Formula & Symmetry & System & Theory & Result \\
\hline
YLuV$_2$Se$_8$ & I$\bar{4}$ & +0.75% biaxial strain in the (001) plane & PET-MAD-S 1.6 (machine-learned potential) & lowest optical phonon at the zone centre (negative if imaginary) 51.85 cm⁻¹ \\
TaCuGe$_2$ & P4/mmm & - & PET-OMAD-S (machine-learned potential) & volume 15.0 Å³/atom \\